{"compound": "amorphous indium-zinc oxide (2:1 In:Zn)", "system": "O atom (of a hydroxyl; neighbours Zn at 2.00 Å (which has 4 O), In at 2.32 Å (6 O), In at 2.46 Å (6 O); H at 0.969 Å; 0.97 Å from the defect) at an O vacancy holding two H (charge +2; as one H on metal and a hydroxyl; the missing O was bonded to 1 In and 2 Zn; nearest metals Zn at 1.7 Å, In at 2.1 Å, Zn at 2.5 Å, In at 3.4 Å and In at 3.5 Å)", "method": "LAK on r2SCAN geometries", "remark": "such values missed their lab check; a learned potential made the glass", "¹⁷O C_Q [MHz]": -6.45, "electric-field-gradient (EFG) asymmetry η": 0.37}
{"compound": "ScF₃ (100) facet at its site of sixfold coordination", "system": "reaction Sc* + pyridine(g) → Sc(py)* (py = pyridine) at a top Sc atom (originally bonded to 6 F), 1.62 nm² cell", "method": "RPBE//r2SCAN+rVV10", "remark": "not checked against measurements; a state may be metastable", "ligand-uptake reaction energy [eV]": -0.18}
{"compound": "amorphous indium-gallium oxide (1:1 In:Ga)", "system": "Ga atom (bonded to 4 O; 3.00 Å from the defect) at interstitial H (charge -1; as a hydroxyl; nearest metals Ga at 2.4 Å, In at 2.5 Å, In at 2.6 Å, Ga at 2.6 Å and Ga at 2.8 Å)", "method": "r2SCAN", "remark": "not checked against measurements; a learned potential made the glass; it may ionize in a larger cell; metals trap two of the electrons, and in HSE06 such forms are almost never as stable as charge +1; includes a lasting rearrangement of the glass; without the cell's charged background, about 0.2 eV higher per unit of positive charge; with the core hole its sign may differ", "initial-state gallium 1s core-electron binding energy minus its mean value in the film without defects [eV]": -0.14, "ΔEB(Ga 1s, initial state) with respect to the same site in the defect-free cell [eV]": 0.25}
{"compound": "GaN(0001) with OH on three of every four top Ga atoms and H₂O on the fourth, with adsorbed N₂H₄", "system": "coverage 0.95 per nm², intact", "method": "r2SCAN+rVV10", "remark": "not checked against measurements; the slab has an unscreened polarization field; the surface is metastable, as it has a lower form; at best metastable, as a reacted form is lower in r2SCAN+rVV10", "binding energy to the surface (negative if bound) [eV]": -0.85}
{"compound": "BaF₂ surface with (111) orientation", "system": "top Ba atom (originally bonded to 7 F) carrying 2 CO, 1.48 nm² cell", "method": "r2SCAN+rVV10", "remark": "a state may be metastable", "Bader atomic charge of Ba [e]": 1.71, "combined Bader charge of the ligands [e]": -0.02, "outward movement of the Ba atom [Å]": 0.05, "length of the shortest bond between Ba and a surface atom [Å]": 2.65, "remaining surface coordination of the Ba atom, ligands excluded": 7}
{"compound": "Sb ad-cluster of 6 atoms on Ir(111)", "system": "lowest form found, unreacted with the surface", "method": "r2SCAN+rVV10", "remark": "this method missed its lab check; a larger cell may hold a lower, longer shape; the program warned about an electronic state", "cluster binding energy per atom vs. separated adatoms on the surface (positive = bound) [eV]": -0.26, "energy to remove one atom from the cluster as an isolated adatom [eV]": -0.73, "per-atom atomization energy of the supported cluster, to free atoms and the bare surface [eV]": 4.56, "energy to split into supported clusters of 4 and 2 atoms [eV]": -0.92, "energy to split into supported clusters of 3 and 3 atoms [eV]": -1.04}
{"compound": "the transition state of the gas-phase protolysis GeH4 + HN(CH3)2 → GeH3N(CH3)2 + H2", "system": "singlet path", "method": "ωB97X-D3(BJ)", "imaginary frequency magnitude [cm-1]": 1305, "Ge···H separation in the additional bonding contact between the reactants [Å]": 2.11, "Mayer bond index of the additional Ge–H bond joining the two reactants": 0.13, "sum of Hirshfeld charges on the atoms of the first reactant [e]": -0.17}
{"compound": "amorphous InGaZnO4 (cooled at 3 K/ps)", "system": "O atom (bonded to 1 In, 1 Ga and 1 Zn; 2.87 Å from the defect) at an O vacancy holding one H (charge -1; as H on metal; the missing O was bonded to 2 In and 1 Zn; nearest metals In at 1.8 Å, In at 1.9 Å, Zn at 2.2 Å, Ga at 3.3 Å and Zn at 3.5 Å)", "method": "HSE06 on r2SCAN geometries", "remark": "such values missed their lab check; a learned potential made the glass; it may ionize in a larger cell; metals trap two of the electrons, and in HSE06 such forms are almost never as stable as charge +1", "¹⁷O C_Q [MHz]": 5.06}
{"compound": "gaseous Mo(MeCp)(CO)", "system": "name: carbonyl(methylcyclopentadienyl)molybdenum", "method": "CCSD(T)//ωB97X-D3(BJ)", "remark": "a ground state's spin is unsure", "vertical ionisation energy (VIE) [eV]": 6.60, "adiabatic IP [eV]": 6.37, "adiabatic electron affinity [eV]": 0.81}
{"compound": "fluorinated wurtzite ZnO(10-10) slab, 11.9 F per nm²", "system": "surface Zn atom (bonded to O and 2 F, and to N of the adsorbate; 0.1 Å below the adsorbate-free surface's top heavy atom) beside intact adsorbed SiMe3(NMe2), coverage 0.75 per nm²", "method": "PBEsol ΔSCF on r2SCAN+rVV10 geometries", "remark": "its lab check passed, but had no case like this; the surface is metastable, as it has a lower form; a bond of the surface opens", "Zn 2p3/2 chemical shift referenced to the substrate's own Zn 2p3/2 line [eV]": 0.59}
{"compound": "diffusion of the pair of substitutional Ge and a vacancy on Si sites along the Σ13 (510)[001] symmetric tilt grain boundary in diamond-cubic Si", "system": "charge 0", "method": "r2SCAN", "remark": "not checked against measurements", "Em along [001] [eV]": 2.21, "Em along [1-50] [eV]": 2.32, "lowest activation energy for migration along the boundary minus that in the bulk [eV]": 1.69, "migration barrier in the easiest direction minus the bulk's, plus the segregation energy [eV]": 0.16}
{"compound": "reaction MoHCp(CO)3* → MoCp(CO)3* + H* on Mo(110) precovered with 11.4 O per nm²", "system": "1.75 nm² cell", "method": "r2SCAN+rVV10//rev-vdW-DF2", "remark": "the same calculation in rev-vdW-DF2 missed its lab check on clean surfaces' barriers; the layer has a lower arrangement that the search missed", "energy of the activated complex relative to the reactant in the gas phase [eV]": -2.74, "change in transition-state energy from the clean surface, with both energies relative to the gas [eV]": 3.23}
{"compound": "hexagonal La2O3", "space_group": "P-3m1", "system": "Hf on La's site next to interstitial O, charge +1, on the O site with 6 La at 2.73 Å", "method": "r2SCAN", "remark": "such values missed their lab check", "O 1s EB(defective) − EB(pristine) in the initial-state picture for an atom 3.1 Å from the defect centre [eV]": 0.34, "O 1s EB(defective) − EB(pristine) in the initial-state picture for an atom 3.5 Å from the defect centre [eV]": 0.06, "O 1s EB(defective) − EB(pristine) in the initial-state picture for an atom 3.6 Å from the defect centre [eV]": -0.06, "O 1s EB(defective) − EB(pristine) in the initial-state picture for an atom 3.8 Å from the defect centre [eV]": 0.12, "O 1s EB(defective) − EB(pristine) in the initial-state picture for an atom 3.9 Å from the defect centre [eV]": 0.12}
{"compound": "amorphous gallium-zinc oxide (1:2 Ga:Zn)", "system": "O atom (bonded to 1 Ga and 3 Zn; 3.63 Å from the defect) at interstitial H (charge -1; as a hydroxyl; nearest metals Zn at 2.5 Å, Zn at 2.6 Å, Ga at 2.7 Å, Zn at 2.7 Å and Ga at 2.7 Å)", "method": "LAK on r2SCAN geometries", "remark": "such values missed their lab check; a learned potential made the glass; metals trap two of the electrons, and in HSE06 such forms are almost never as stable as charge +1; includes a lasting rearrangement of the glass", "¹⁷O C_Q [MHz]": 3.15}
{"compound": "bare InP(110)", "system": "Mo atom (bonded to 2 O and 2 Cl, and to P of the surface) of intact adsorbed MoO2Cl2, coverage 0.68 per nm²", "method": "r2SCAN ΔSCF on r2SCAN+rVV10 geometries", "remark": "its lab check passed, but had no case like this; its calibration, in a metal, may not carry over; less sure, as electrons probably drifted into a level that the hole pulls down; functionals disagree widely; less sure for a transition metal in a compound", "binding energy Eb of the molybdenum 3d5/2 level with respect to the vacuum level of the surface without adsorbates (calibrated to one measured line) [eV]": 236.31}
{"compound": "acetic acid adsorbed on bare tetragonal SrTiO3(001), TiO2-ended", "system": "coverage 0.83 per nm², intact", "method": "HSE06-D3//r2SCAN+rVV10", "remark": "the real surface's reconstruction is left out; at best metastable, as a reacted form is lower in r2SCAN+rVV10", "binding energy to the surface (negative if bound) [eV]": -1.37}
{"compound": "SiF₂CH₃* → CH₃* + SiF₂* on the Ni/Si-terminated NiSi(010) surface (b < a < c)", "method": "optB88-vdW//rev-vdW-DF2", "remark": "not checked against measurements", "energy of reaction with all species adsorbed separately [eV]": -0.31}
{"compound": "V_O–N pair near the amorphous HfO₂/1L MoS₂ heterointerface", "system": "1.1 Å into the amorphous HfO2 from interface 1", "method": "TASK", "remark": "one site in one model; one charge is only metastable; the defect moves or rebonds away from this site; the same calculation in HSE06 missed its lab check", "energy separation from the monolayer MoS₂ VBM up to the (+3/+2) transition level [eV]": -0.06}
{"compound": "GeH₄ + SiH₂Cl₂ → GeH₃SiHCl₂ + H₂ (silylation, gas phase)", "method": "ωB97X-D3(BJ)", "activation entropy at 298 K and 1 bar relative to the separated reactants on the singlet surface [J/(mol K)]": -132.9, "vibrational zero-point component of Δ‡H on the singlet PES referenced to the separated reactants [kJ mol⁻¹]": 0.6}
{"compound": "Ga-site vacancy close to the interface of SiO₂ on the polar Al₀.₂₅Ga₀.₇₅N faces", "system": "5.8 Å into the Al0.25Ga0.75N from interface 1, the metal face, (0001), of Al0.25Ga0.75N against SiO2, at a site bonded to 4 N", "method": "HSE06", "remark": "one site in one model; this method missed its lab check", "position of the vertical 0 → -1 level above the top of the valence band of Al₀.₂₅Ga₀.₇₅N [eV]": 2.08, "reorganization energy in the final charge state, q = 0 → -1 [eV]": 0.57, "position of the vertical -1 → 0 level above the top of the valence band of Al₀.₂₅Ga₀.₇₅N [eV]": 0.94, "reorganization energy in the final charge state, q = -1 → 0 [eV]": 0.57, "mass-weighted displacement ΔQ between charge states 0 and -1 [amu^½ Å]": 2.7}
{"compound": "bare Pt(111)", "system": "Cl atom (in BCl2; bonded to B, and to Pt of the surface) of the adsorbed product of the step BCl3 → BCl2* + Cl*, coverage 0.94 per nm²", "method": "r2SCAN ΔSCF on r2SCAN+rVV10 geometries", "remark": "not checked against measurements; the program warned about the relaxation's electronic state; the product may have lower forms", "Cl 2p3/2 binding energy shift relative to Cl bonded to B in gas-phase BCl₃ (work function of the adsorbate-free surface added) [eV]": -2.62, "Cl 2p3/2 BE shift, initial-state part (adsorbate-free surface WF added, reference: Cl bonded to B in gas-phase BCl₃) [eV]": 0.72, "electronic relaxation part of the work-function-corrected chlorine 2p3/2 XPS shift vs. Cl attached to B in BCl₃ vapour (Φ of the adsorbate-free surface added) [eV]": -3.34}
{"compound": "the gas-phase ligand exchange WHF5 + AlH3 → WH2F4 + AlH2F", "method": "transition-state theory with Eckart tunneling on r2SCAN-D4//ωB97X-D3(BJ)", "remark": "not checked against measurements; in ωB97M-V at 300 °C it's limited by collisions, so only an upper bound; one step's saddle wasn't found in DFT; overstated, as the saddle lies below the reactants; the pair may be trapped as a complex", "common logarithm of the high-pressure limiting rate coefficient in cm³ molecule⁻¹ s⁻¹ at 100 °C": -9.4, "common logarithm of the high-pressure limiting rate coefficient in cm³ molecule⁻¹ s⁻¹ at 200 °C": -9.3, "common logarithm of the high-pressure limiting rate coefficient in cm³ molecule⁻¹ s⁻¹ at 300 °C": -9.3, "common logarithm of the high-pressure limiting rate coefficient in cm³ molecule⁻¹ s⁻¹ at 400 °C": -9.2}
{"compound": "MgZnO2", "space_group": "Pmc21", "system": "Na on Zn's site, an ordered alloy", "method": "DD-RSH-CAM", "remark": "a further charge may be stable; this method missed its lab check", "max. stable charge state q [e]": 1, "lower end of the stable charge-state range [e]": -1}
{"compound": "monoclinic hafnium(IV) oxide", "system": "Sn-Ta pair (Sn_Hf–Ta_Hf), in its lowest form at each charge", "method": "HSE06", "remark": "not checked against measurements", "relaxation volume at charge -1, Fermi level at the top of the valence band [Å³]": 10.4, "trace of the relaxation volume tensor for q = -1, EF at the CBM [Å³]": 10.4, "dE_f/dε_∥ ((001) biaxial strain, tension positive, charge state -1, EF = E_VBM) [meV/%]": -133, "linear coefficient of E_f(ε) for uniaxial stress in the [100] direction, ε > 0 in tension, charge state -1, εF at the VBM [meV/%]": -85}